DFT results

Crystal	System	Method	Remark	Quadrupole coupling C_Q of ⁷¹Ga [MHz]	Field-gradient asymmetry η
amorphous indium gallium zinc oxide with an atomic ratio of In:Ga:Zn = 1:1:2	Ga atom (bonded to 4 O at 1.83 to 1.85 Å), quenched structure 1, no defects	r2SCAN	such values missed their lab check; a learned potential made the glass; the sign means little, as η is near 1	4.8	0.92